crystal & space group & case & functional & remark & result \\
\hline
elpasolite BiCs$_2$F$_6$Na & Fm-3m, No. 225 & - & hybrid DFT (HSE06) & - & computed band gap 6.44 eV \\
ClFHRb & Ima2, No. 46 & - & DFT (r2SCAN) & - & largest coupling of a longitudinal thickness vibration 10.0 %; largest longitudinal piezoelectric strain coefficient 28.5 pC/N; largest longitudinal piezoelectric stress coefficient 0.36 C/m²; largest transverse coefficient e31,f of a clamped film 0.26 C/m²; largest longitudinal piezoelectric voltage coefficient 461.4 mV m/N; largest harvesting figure e31,f²/ε 1.2 GPa \\
As$_4$CaY$_4$ & I4/mmm, No. 139 & - & DFT (r2SCAN) & - & formation energy -1.58 eV per atom \\
tritin tetraoxide (Sn$_3$O$_4$) & P2$_1$/c, No. 14 & - & r²SCAN+rVV10 & - & electron effective mass 0.57 electron masses \\
Ca2MgPN & Ima2 & - & hybrid DFT (HSE06) & - & computed band gap 2.08 eV \\
trimagnesium diphosphide (Mg$_3$P$_2$) & P-3m1, No. 164 & - & the Wannier-Mott model (on r²SCAN's masses and permittivity) & - & binding energy of the exciton by the Wannier-Mott model 0.027 eV; radius of the exciton by the Wannier-Mott model 34.0 Å \\
AsKSr & P4/nmm, No. 129 & - & r²SCAN+rVV10 & - & computed least direct gap 0.91 eV \\
ordered Ba$_{0.5}$Sr$_{0.5}$MgS$_2$ & Cm, No. 8 & - & DFT (r2SCAN) & - & formation energy -2.01 eV per atom \\
hafnium(IV) oxide (HfO$_2$) & Pmn2$_1$, No. 31 & - & DFT (LDA) & - & magnetic moment 0.00 μB per atom \\
KNbMoO6 & R3m & - & hybrid DFT (HSE06) & - & computed band gap 3.22 eV \\
Cu$_3$LiS & P4/nmm, No. 129 & - & DFT (PBEsol) & - & formation energy -0.43 eV per atom \\
Br$_3$CsIn & Fm-3m, No. 225 & - & r²SCAN+rVV10 with independent particles and HSE06's gap, where absorption reaches 1 per μm & by direct transitions alone, 0.75 eV above the indirect gap & photon energy at which absorption reaches 1 per μm 1.82 eV \\
ferroelectric lithium metaniobate & - & - & the Bethe-Salpeter equation (on r²SCAN's bands) & - & binding energy of the lowest singlet exciton by the Bethe-Salpeter equation 0.822 eV; height of the first bright exciton above the lowest singlet 138 meV; total oscillator strength of the first bright exciton 0.19 per nm³; best-polarised oscillator strength of the first bright exciton 0.3 per nm³; height of the lowest singlet exciton above the lowest triplet 266.2 meV \\
BNaPt & Pbam, No. 55 & wavelength: 413, thickness: 10 & r²SCAN, for the best-conducting or the mean polarisation & - & energy of the lowest plasmon for the best-conducting or the mean polarisation 16.70 eV \\
germanium(II) fluoride (GeF$_2$) & P-3m1, No. 164 & - & rev-vdW-DF2 & - & magnetic moment 0.00 μB per atom \\
NaWO3 & Pm-3m & - & DFT (PBEsol) & - & spin polarisation of the current, negative for the minority spin 0.0 % \\
Ag$_2$BaS$_4$Si & I222, No. 23 & - & DFT (r2SCAN) & - & electronic permittivity by r2SCAN 5.75 \\
lanthanum diselenide (LaSe$_2$) & P4/nmm, No. 129 & - & r²SCAN+rVV10 & - & volume 25.6 Å³ per atom \\
Cs4Th3O8 & R-3m & - & hybrid DFT (HSE06) & - & computed band gap 3.37 eV \\
Pd2CdIn3 & Pmma & - & a learned potential, quasi-harmonic to first order, on a structure that the potential relaxed and DFT didn't & - & thermal expansion along c at 300 K by a learned potential 13.0 10⁻⁶/K \\
Ba2Ge & Pnma & - & hybrid DFT (HSE06) & - & computed band gap 0.30 eV \\
double perovskite Ba$_2$LuO$_6$Sb & - & gap: HSE06, wavelength: 266, thickness: 500 & an independent-particle absorption spectrum with spin-orbit coupling (PBE, with HSE06's shift) & - & computed height of the onset of absorption above the band gap with spin-orbit coupling 0.19 eV; spread of the onset of absorption between polarisations with spin-orbit coupling 0.00 eV; absorption coefficient at 266 nm with spin-orbit coupling 0.00 per μm; limiting solar efficiency of a film 500 nm thick with spin-orbit coupling 0.0 %; refractive index at 266 nm with spin-orbit coupling 2.19; birefringence at 266 nm with spin-orbit coupling 0.000 \\
caesium tetrafluoroargentate(III) (CsAgF$_4$) & I4/mcm, No. 140 & - & r²SCAN+rVV10 & - & highest vibration at Γ, without the longitudinal shift 594 cm⁻¹ \\
calcium magnesium silicide (CaMgSi) & P4/nmm, No. 129 & - & DFT (r2SCAN) & - & computed Kane energy of the transition across the least direct gap 0.00 eV \\